Task: estimate the PBE0@PBE result for a two-dimensional (2D) nanosheet of In3Al2GaSe4Te2.
Answer: theoretical band gap 3.0 eV

Task: estimate the PET-MAD-S 1.6 (machine-learned potential) result for In4Ga3P6As in No. 8.
Answer: bulk modulus 68 GPa

Task: estimate the HSEsol result for a two-dimensional (2D) nanosheet of BiSbSeTe2 in No. 160 (1L nanosheet) (remark: doubtful).
Answer: electron affinity 4.7 eV

Task: estimate the DFT (LDA) result for the (100) surface of KAuCl4 in I4/mcm (3.5 Å film).
Answer: mean distance to the nearest neighbour 2.410 Å, distance between the film's outermost nuclei 2.286 Å and shortest distance between two atoms 2.286 Å

Q: What does DFT-PBE give for Hf2ZrS5Se in No. 8?
A: The hole mass (harmonic mean over directions) is 0.638 m_e.

Q: What does DFT-PBEsol give for BaSrBiSb5 in No. 123?
A: The density is 7.364 g/cm³, the mean distance to the nearest neighbour is 3.423 Å, the lattice constant a is 4.980 Å, the lattice constant c is 9.482 Å, the mean distance from Bi to its 12 nearest neighbours is 3.446 Å and the mean distance from Sb to its 12 nearest neighbours is 3.470 Å.

Task: estimate the DFT-PBE result for a (11-20) slab of ScB2 (~8 Å thick, outermost Sc replaced by Zr).
Answer: work function 3.8 eV

Task: estimate the DFT-PBEsol result for a neutral Ir vacancy in CuIrAl in Pmmm (24-atom cell).
Answer: density of states within about 0.4 eV of the Fermi level 0.379 states/eV per atom